Computed values

Zr₃HfCN₃ in #99, Pb incorporated on the Zr sublattice (next to 6 N), on 1 of 12 sublattice sites; HSE06 hybrid DFT; DOS within ~0.4 eV of EF: 0.228 states/eV per atom
AlB2-type vanadium diboride, W incorporated on the vanadium sublattice, 25% W-doped; r2SCAN meta-GGA; DOS within ~0.4 eV of EF: 0.392 states/eV per atom
Hf3Ta4C7 in C2/m; TM; DOS within ~0.4 eV of EF: 0.240 states/eV per atom
Al₂Rh₃Ir₃ in #47; DFT-LDA; DOS within ~0.4 eV of EF: 0.933 states/eV per atom